Simulation summary

Formula & Case & Theory & Remark & Energy of molecular adsorption, with negative values meaning bound [eV] \\
\hline
bare (111) face of copper & dimethylbis(methylcyclopentadienyl)hafnium adsorbed on a full inhibitor layer of aniline (bound by aniline → C6H6N* + ½ H2; 5.4 per nm²), less one molecule per cell,, in-plane cell area 1.48 nm² & optB88-vdW//r2SCAN+rVV10 & not checked against measurements & -0.88 \\